DFT results

With DD-r2SCANH with spin-orbit coupling, we obtain for CsAgBr₂ (cesium silver bromide) (space group Cmcm) a computed band gap of 4.65 eV.
Calculations on intermetallic Sr₆CdPb₂ (space group P-62m) with r2SCAN yield a computed band gap of 0.00 eV.
Calculations on MgBeH₄ (magnesium beryllium hydride) (space group C222₁) with HSE06 yield a computed band gap of 6.07 eV.
With DD-RSH-CAM with spin-orbit coupling, we obtain for NaCl-type silver monoiodide a computed band gap of 2.17 eV. In experiments on AgI (wurtzite, P63mc), the band gap is 2.8 eV (300 K).
Calculations on CaRu₂Ge₂ (calcium ruthenium germanide) (space group I4/mmm) with PBE yield a computed band gap of 0.00 eV.
Calculations on La₂Fe₂S₅ (lanthanum iron sulfide) (space group P2₁) with PBE yield a computed band gap of 0.16 eV.
Calculations on LiMgF₃ (lithium magnesium fluoride) (space group R3c) with HSE06 yield a computed band gap of 10.12 eV.
Calculations on LaNi₂SbO₆ (space group C2/m) with r2SCAN+rVV10 yield a computed band gap of 2.76 eV.